Simulation summary

Sc-Co-Tl compound ScCo$_2$Tl (space group #51), double counting: fixed, kelvin: 600 by PBEsol+DMFT at 600 K with a fixed double counting, paramagnetic → DMFT bandgap E$_g$ in the PM phase 0.0 eV, mass enhancement m*/m from DFT+DMFT 1.90, coefficient of the T-linear electronic heat capacity per formula unit in DMFT 31.2 mJ/(mol K²), max. long-lived local moment m$_z$ (DMFT, PM phase) 0.70 Bohr magnetons, largest DMFT instantaneous on-site magnetic moment (z component) 1.56 Bohr magnetons
thorium vanadium oxide ThVO$_3$ (space group #62) by r2SCAN+U → maximum atomic magnetic moment μ$_{max}$ 2.08 Bohr magnetons, saturation magnetization 0.00 T, min(E$_{non}$-FM) − E$_{FM}$ -43 meV per magnetic atom
ScSe2 (space group C2/m) by r2SCAN → calculated smallest direct band-gap energy E$_g$,dir 1.08 eV
InGeO (space group P21/m) by r2SCAN → E$_{form}$ -1.01 eV per atom
(0001) B$_6$P surface (space group #166) by r2SCAN (remark: may be polar) → γ$_{surf}$ 3.40 J m⁻²
Zn7Fe22O40 (space group P1) by r2SCAN+U → compression modulus 179 GPa
MnRu3Si4 (space group R3) by r2SCAN → mass per unit volume 7.58 g cm⁻³, energy above the convex hull of competing phases 9 meV/atom, crystal binding energy relative to isolated atoms 5.68 eV per atom, total DOS at the Fermi energy 0.25 per eV per atom
NiSb$_2$S$_4$ (space group #166) by r2SCAN+rVV10 → average volume per atom 21.0 Å³/atom
tantalum gallium germanide TaGa$_2$Ge$_2$ (space group #63) by r2SCAN → net magnetization 0.00 μB per atom
Ge3N4 (space group P-43m), (211) surface by r2SCAN → γ$_{surf}$ 1.65 J m⁻²
V-Pd-Au compound VPd$_2$Au (space group #139) by LDA → mass per unit volume 13.39 g cm⁻³, energy above the convex hull of competing phases 7 meV/atom, total DOS at the Fermi energy 0.72 per eV per atom
La$_2$SiO$_4$ (space group #1) by r2SCAN → average volume per atom 17.2 Å³/atom
PaOs3B (space group P63/mmc), (0001) surface by r2SCAN → γ$_{surf}$ 2.25 J m⁻²
ReIrAl4 (space group Cmmm) by r2SCAN → average volume per atom 14.0 Å³/atom
cobalt rhodium silicide Co$_2$RhSi (space group #136) by r2SCAN → net magnetization 0.00 μB per atom
Co-Ni compound CoNi (space group #187) by PBEsol+DMFT at 600 K with a fixed double counting, paramagnetic → DMFT bandgap E$_g$ in the PM phase 0.0 eV, mass enhancement m*/m from DFT+DMFT 2.26, coefficient of the T-linear electronic heat capacity per formula unit in DMFT 37.6 mJ/(mol K²), largest DMFT instantaneous on-site magnetic moment (z component) 1.66 Bohr magnetons, max. long-lived local moment m$_z$ (DMFT, PM phase) 0.94 Bohr magnetons
VAsO$_4$F (space group #59) by r2SCAN+U+rVV10 → average volume per atom 13.3 Å³/atom
gold ruthenium oxide Au$_2$RuO$_6$ (space group #134) by r2SCAN → calculated smallest direct band-gap energy E$_g$,dir 0.65 eV
Mn-Fe-Pd compound MnFe$_2$Pd (space group #71), (011) slab by r2SCAN → workfunction 3.88 eV
Ca-Sn compound CaSn$_2$ (space group #166) by r2SCAN → mass per unit volume 4.88 g cm⁻³, energy above the convex hull of competing phases -48 meV/atom, crystal binding energy relative to isolated atoms 3.42 eV per atom, total DOS at the Fermi energy 0.17 per eV per atom
Ga5Si (space group R-3m) by r2SCAN → net magnetization 0.00 μB per atom
BaNi$_2$SiO$_6$ (space group #13) by r2SCAN+U → average volume per atom 12.6 Å³/atom
Ti-Ni-Cu compound Ti$_3$NiCu$_2$ (space group #164) by PBEsol → net magnetization 0.00 μB per atom
lithium oxide LiO$_2$ (space group #43), treated as non-magnetic by r2SCAN → E$_{form}$ -0.96 eV per atom